Calculated properties

r²SCAN + T-matrix run on zinc indium gallium oxide ZnInGaO4 (R3m), Pt_Zn defect, ordered model, q = +2, spin moment 2 μ_B (remark: not checked against measurements; the defect's scattering is probably a little low; a charged defect's resonance can depend on the cell's size; leaves out scattering by the defect's spin or reorientation; the real, disordered material conducts heat much less well) finished: lowest resonance frequency of phonon scattering from scattering phase shifts, sharp and broad resonances alike = 1.2 THz
r²SCAN + T-matrix run on diamond (C), Ag_C defect, charge-neutral, N↑ − N↓ = 3 (remark: not checked against measurements; leaves out scattering by the defect's spin or reorientation) finished: lowest resonance frequency of phonon scattering from scattering phase shifts, sharp and broad resonances alike = 5.4 THz